Within MACE-MPA-0 (machine-learned potential), a neutral Au-on-Ga antisite defect (4-fold site) in Ga₂AuPdSr [#67] (30-atom cell, chemical potentials of the pure elements) is found to have an energy of formation of 0.2 eV.
Within DFT (r2SCAN), a neutral vacancy on the Rh sublattice (next to 2 Pd, 8 Rh and 2 Ru) in PdRh₆Ru [#123] (32-atom cell, chemical potentials of the pure elements) is found to have an energy of formation of 1.8 eV.
A neutral vacancy on the Pb sublattice (11-fold site) in Pb₄F₇I [#63] (24-atom cell, chemical potentials of the pure elements) was studied in DFT (r2SCAN) (remark: doubtful: the cell's symmetry or starting geometry may have kept it from a lower structure), where its energy of formation equals 5.8 eV.
A neutral vacancy on the Si sublattice (site 2 of 4) in Ge₇Si₄C₃ [#160] (42-atom cell, chemical potentials of the pure elements) was studied in hybrid DFT (HSE06) (remark: doubtful: it includes the strain energy of another functional's geometry), where its energy of formation equals 1.0 eV.
A neutral vacancy on the Ni sublattice in NiPd₃Se₄ [#84] (32-atom cell, chemical potentials of the pure elements) was studied in DFT (r2SCAN), where its energy of formation equals 1.8 eV.
Within DFT (LDA), a neutral Nb-on-Sn antisite defect (site 3 of 3) in Sn₆Nb₆Sr [#191] (26-atom cell, chemical potentials of the pure elements) (remark: doubtful: it includes the strain energy of another functional's geometry) is found to have an energy of formation of 2.4 eV.
Within r²SCAN+D3(BJ)-ATM, a neutral vacancy on the Zn sublattice (site 2 of 4) in ZnCdSeTe [#1] (32-atom cell, chemical potentials of the pure elements) (remark: doubtful: it includes the strain energy of another functional's geometry) is found to have an energy of formation of 3.2 eV.
Within DFT-PBEsol, a neutral Al vacancy (12-fold site) in ZrFe4Al8 [C2/m] (26-atom cell, from the pure elements) (remark: doubtful: it relaxed to a cell whose proportions differ from the given one's by over 8%) is found to have an energy of formation of 2.6 eV.